Computed values

MgHf2O5 in Cmcm, (010) surface, 10.3 Å film / LDA / electron affinity: 4.0 eV
FeCo2Al3(110) surface in P4/mmm, 8.0 Å film / GAM / calculated band gap: 0.0 eV